Computed values

Compound	Case	Method	Remark	Result
CO$_2$* → CO* + O* on Mo(110) precovered with 5.3 C/nm²	1.12 nm² surface supercell	rev-vdW-DF2	not checked against measurements; the surface itself rearranges; the layer rearranges into a lower form than its reference; the layer has a lower arrangement that the search missed	ΔE$_r$ (each adsorbed species calculated separately) -1.30 eV
bare Ru(0001)	reaction C6H6 → C6H5* + H* (by C-H scission), 1.01 nm² cell	r2SCAN+rVV10	not checked against measurements	ΔE$_{rxn}$ (separated reactants → adsorbed products) -2.45 eV